Simulation summary

## TlGd2CaN (P4/mmm, tetragonal)
r2SCAN results
magnetization M: 0.00 μB/atom

## Li5Fe3S7 (R3)
r²SCAN+rVV10 results
magnetization M: 0.00 μB/atom

## LaZnSn2 (P4/nmm)
r2SCAN results
magnetization M: 0.00 μB/atom

## Al3CuHf2 (P63/mmc, hexagonal)
r2SCAN results
magnetization M: 0.20 μB/atom

## EuCaCs2Cl6 (Fm-3m, cubic)
r²SCAN+rVV10 results
remark: the magnetic order is undecided
magnetization M: 0.70 μB/atom

## CrIr3B (P63/mmc)
r2SCAN results
magnetization M: 0.00 μB/atom

## CrNaF4 (C2, monoclinic)
r²SCAN+U results
magnetization M: 0.00 μB/atom

## TiSrO3 (R3m, rhombohedral)
r2SCAN results
magnetization M: 0.00 μB/atom